First-principles data

[DFT-PBEsol] orthorhombic B₃P₂N (Imm2) (remark: doubtful): static εr = 9.8
[DFT (LDA)] alpha-caesium chloride: static εr = 7.3; vs experimental value: static permittivity 7.2 (table mostly at 300 K)
[DFT-PBEsol] trigonal GaAl₂AsP₂ (P3m1): static εr = 11.7
[DFT-PBEsol] cubic ordered Li₂Se₀.₂₅S₀.₇₅ (Pm-3m): static εr = 7.6
[DFT-PBEsol] monoclinic Cu₃AlGa₂O₆ (C2/m): static εr = 10.1
[DFT-PBEsol] trigonal HgBe₂S₃ (P3m1) (remark: doubtful): static εr = 12.2
[DFT-PBEsol] rhombohedral ZnGeN₂ (zinc germanium dinitride) (R-3m) (remark: doubtful): static εr = 57.1
[DFT-PBEsol] cubic tripotassium antimonide (Fm-3m) (remark: doubtful): static εr = 17.3